Computed values

## V$_{3}$BiSr$_{2}$O$_{11}$ [P$\bar{1}$], N$_{\mathrm{O}}$ defect, 2i site at (0.47, 0.66, 0.41)
DD-RSH-CAM results
remark: further charges may be stable
transition level above valence band (+3/+2): 1.56 eV
transition level below conduction band (+3/+2): 3.85 eV
transition level above valence band (+2/+1): 2.53 eV
transition level below conduction band (+2/+1): 2.88 eV
transition level above valence band (+1/-1): 2.63 eV
transition level below conduction band (+1/-1): 2.77 eV

## Al$_{2}$InAs$_{3}$ [Cc]
r2SCAN+rVV10 results
volume: 24.3 Å³/atom

## ZnCuAgSiTe$_{4}$ [I$\bar{4}$], V$_{\mathrm{Te}}$ defect
r2SCAN+rVV10 with HSE06 band edges results
transition level above valence band (0/-2): 0.72 eV
transition level below conduction band (0/-2): 0.26 eV

## full-Heusler CrRu$_{2}$Ge, (100) face, 2 Ru termination above CrGe, from the bulk band edges
DFT (r2SCAN) results
ionization potential: 3.64 eV

## Tl3SnCl7 [Cm]
r2SCAN+rVV10 results
exfoliation energy without relaxing the layer: 35.5 meV/Å²
layer spacing in the crystal: 6.89 Å
shortest contact between layers: 3.33 Å

## Co21Ga0.5Hf1.5B6 [Fm-3m], random alloy
DFT (r2SCAN) results
mixing energy: -0.2 meV/atom
interaction parameter: -0.013 eV per shared site
net spin moment: 0.95 μB/atom
density: 9.22 g/cm³
volume above Vegard's law: 0.1 %

## double perovskite strontium magnesium molybdate [I4/m], V$_{\mathrm{Sr}}$ defect, growth conditions giving the lowest defect formation energy
r2SCAN with HSE06 band edges results
formation energy with Fermi level at valence band top (charge +2): 2.32 eV
formation energy with Fermi level at valence band top (charge +1): 3.18 eV
formation energy with Fermi level at valence band top (charge -1): 5.00 eV
formation energy with Fermi level at valence band top (charge -2): 6.06 eV

## B1 barium telluride, (110) face, half a plane of BaTe termination above BaTe, from the bulk band edges
r2SCAN+rVV10 results
electron affinity: 2.68 eV
experimental value: BaTe (cubic, Fm-3m): electron affinity = 1.43 eV (298 K)

## SnNaS$_{2}$ [R$\bar{3}$m], (0001) face, half a plane of Na termination above S
DFT (r2SCAN) results
tensile surface stress averaged over directions: -1.7 N/m

## Li5TaO5 [C2/m], (110) surface, ending in half a plane of O over Li
DFT (r2SCAN) results
outer atoms move out from slab middle (O): -0.04 Å

## TiP$_{2}$S$_{6}$ [Fdd2], (100) face, half a plane of S termination above S, P, 2 S, Ti, half a plane of S and S, from the bulk band edges
hybrid DFT (HSE06) results
ionization potential: 7.15 eV

## AgZnVO4 [I-4], Ag vacancy, in equilibrium with the phases into which the crystal would decompose
r2SCAN with HSE06 band edges results
remark: further charges may be stable
formation energy with Fermi level at valence band top (charge 0): 1.14 eV
formation energy with Fermi level at valence band top (charge -1): 2.38 eV

## TbLiSe$_{2}$ [R$\bar{3}$m], Tb$_{\mathrm{i}}$ defect
r2SCAN with HSE06 band edges results
remark: further charges may be stable; 4f levels left out
transition level above valence band (+3/+2): 2.17 eV
transition level below conduction band (+3/+2): 0.14 eV
transition level above valence band (+2/+1): 2.24 eV
transition level below conduction band (+2/+1): 0.06 eV
transition level above valence band (+1/0): 2.29 eV
transition level below conduction band (+1/0): 0.02 eV

## Lu0.125Gd0.875TaO4 [P2/c], random alloy
DFT (r2SCAN) results
formation energy: -3.51 eV/atom

## InCu$_{4}$Mg [F$\bar{4}$3m], (110) face, 2 Cu termination above MgCu$_{2}$In
DFT (r2SCAN) results
work function: 4.17 eV

## PtBiCa$_{2}$O$_{6}$ [P2$_{1}$/c], (111) face, O termination above 3 O
DFT (r2SCAN) results
work function: 5.09 eV

## BiO2 [C2/c], (110) surface, ending in half a plane of Bi over O
DFT (r2SCAN) results
calculated gap at face: 1.02 eV

## KTP-type potassium germanyl phosphate, V$_{\mathrm{O}}$ defect, position 4a, x/a = 0.23, y/b = 0.55, z/c = 0.69
DD-RSH-CAM results
transition level above valence band (-1/-2): 6.21 eV
transition level below conduction band (-1/-2): 2.05 eV

## ZnAl2Se4 [I-4], (110) surface, ending in half a plane of AlSe2 over ZnAlSe2, from the bulk band edges
DFT (r2SCAN) results
ionization potential: 6.88 eV

## YCuS2 [Pnma], Zr on Y's site
r2SCAN with HSE06 band edges results
unpaired electrons (charge +1): 0.00
unpaired electrons (charge 0): 1
unpaired electrons (charge -1): 2

## CaCuIn2 [Cmcm], (100) surface, ending in CaCuIn2 over CaCuIn2
DFT (r2SCAN) results
surface energy: 0.98 J/m2

## C49-titanium disilicide, dilute Al dopant
DFT (r2SCAN) results
remark: it replaces Si
heat of solution at saturation: 0.02 eV
change of volume: 2.2 Å³ per solute atom

## CuBaSeF [P4/nmm], V$_{\mathrm{F}}$ defect
hybrid DFT (HSE06) results
transition level above valence band (+1/0): 1.72 eV
transition level below conduction band (+1/0): 0.83 eV

## AuPS$_{2}$ [Pm]
hybrid DFT (HSE06) results
calculated layer band gap: 1.68 eV

## hexagonal cesium cadmium bromide, V$_{\mathrm{Br}}$ defect, growth conditions giving the lowest defect formation energy
r2SCAN+rVV10 with HSE06 band edges results
remark: further charges may be stable
formation energy with Fermi level at valence band top (charge +1): -1.67 eV
formation energy with Fermi level at valence band top (charge 0): 1.33 eV
formation energy with Fermi level at valence band top (charge -1): 4.17 eV

## Zn$_{4}$OS$_{3}$ [P$\bar{4}$3m], (110) face, Zn$_{2}$OS termination above Zn, from the bulk band edges
DFT (r2SCAN) results
ionization potential: 5.82 eV

## MoTiCrO$_{6}$ [P4$_{2}$nm], (210) face, 3 O termination above 3 O, CrTiMo and 3 O, from the bulk band edges
r2SCAN+U results
electron affinity: 5.51 eV

## olivine-type calcium thiosilicate, (010) face, half a plane of Ca termination above S, from the bulk band edges
hybrid DFT (HSE06) results
electron affinity: 1.51 eV

## Hf$_{0.5}$Zr$_{1.5}$CuSb$_{3}$ [P$\bar{4}$m2], chemically disordered alloy
DFT (r2SCAN) results
mean nearest neighbour distances (Hf–Cu): 2.98 Å
mean nearest neighbour distances (Hf–Sb): 2.97 Å
mean nearest neighbour distances (Zr–Cu): 3.00 Å
mean nearest neighbour distances (Zr–Sb): 2.98 Å

## Ce3Ru4Al12 [P63/mmc], Al and Ru on each other's sites, charge: 0
DFT (r2SCAN) results
energy to exchange two nearby atoms: 1.37 eV

## Nb$_{2}$Mg$_{3}$O$_{8}$ [C2/m], (20$\bar{1}$) face, Mg$_{2}$O$_{2}$ termination above O, from the bulk band edges
hybrid DFT (HSE06) results
ionization potential: 7.07 eV

## YVO$_{4}$ (yttrium orthovanadate) [I4$_{1}$/amd], Zr$_{\mathrm{Y}}$ defect
r2SCAN with HSE06 band edges results
remark: further charges may be stable
transition level above valence band (+1/0): 3.63 eV
transition level below conduction band (+1/0): 0.86 eV